Formula	Symmetry	Case	Method	Average volume per atom [Å^3/atom]
Ca8Co	Fm-3m	+1.5% uniaxial strain along [110]	HSE06	39.3
WTi2S6	P-6m2	-	rev-vdW-DF2	19.0
CuNi3Au3In3	P3m1, #156	-	PBEsol	16.5
MoNi7	Fm-3m, #225	-	PBEsol	11.0
Sc4ZrAg	P4/mmm	-	r2SCAN+SOC	23.1
Ir4BSi	C2/m, #12	-	HSE06	13.5
Mo2Co5Ni	Amm2, #38	-	PBEsol	11.1
TiNbCo6	Fm-3m, #225	-	r2SCAN	11.4
ordered Sc0.5In0.5N	R-3m, #166	-	r2SCAN	12.1
SrLu2HfO6	R-3	-	PET-OMat-S (machine-learned potential)	15.1
Ga5N3P2	R3m	+3% biaxial strain in the (0001) plane	PBEsol	15.2
Sc2Hf2CoIrCu2	P-4m2	-	PBEsol	16.1
Sc5Cu4Al	P4/mmm, #123	+3% uniaxial strain along [100]	PET-OMat-S (machine-learned potential)	17.8
Ti3TaAl2C2	P-3m1, #164	-	r2SCAN	14.0
SnW3S7Te	P3m1, #156	-	rVV10	20.6
Co4CuAl3	P4mm, #99	-	r2SCAN	12.0